Simulation summary

With ωB97M-V//ωB97X-D3(BJ), we obtain for the gas-phase ion-pair formation e⁻ + MoCpCl2 → MoCl2⁻ + Cp⁺ + e⁻ (remark: not checked against measurements) a thermochemical threshold energy at 0 K of 9.76 eV.